Calculated properties

Calculations on Y on Hf's site in a stack of monoclinic HfO2(010) between TiN(001) electrodes with 7.5 more O per nm² (3.1 Å from the electrode's outer plane at interface 1, in the monoclinic HfO2, at a site bonded to 7 O, 9.4×10¹³ per cm²) with HSE06 (remark: one site in one model) yield an electron transfer to the electrode from the defect (QTAIM/Bader), number of electrons of -0.32 and a qB(Y), the net Bader charge of 2.25 e.

With HSE06 ΔSCF on r2SCAN geometries, we obtain for a Ta_{Si} center in β-Si3N4 (charge -1, atom: N with 2 Si at 1.68 to 1.70 Å and 1 Ta at 1.99 Å, 2.0 Å from the defect) (remark: such values missed their lab check; the ground state's spin is unsure) a N 1s XPS chemical shift vs. the equivalent site in the defect-free crystal of -1.12 eV and a N 1s core-level binding energy shift relative to the average over N sites in the perfect crystal of -1.42 eV.

Calculations on the transition state for diffusion of C into the N-terminated ε-TaN(10-11) surface (1.2 C atoms per nm², between the lowest-energy surface and subsurface (depth ≤ 2.15 Å) sites) with rev-vdW-DF2 yield a Δz of C from the topmost clean-surface atoms (positive outward) of -0.73 angstrom, a closest carbon–nitrogen contact distance of 1.36 angstrom, a closest carbon–tantalum contact distance of 2.16 angstrom and a Bader charge of the carbon atom of -0.64 e.

Calculations on P21/c HfO2 with 3.12% of the cations replaced by Sr and 6.25% by Nb (zero pressure, one Hf29Nb2SrO64 SQS) with r2SCAN+rVV10 yield a mean static dielectric constant at fixed strain of 18.5, a smallest principal static relative permittivity, strain-clamped of 14.8, an intermediate principal static dielectric constant at constant strain of 19.5 and an ε_max^S (static, largest principal value) of 21.2.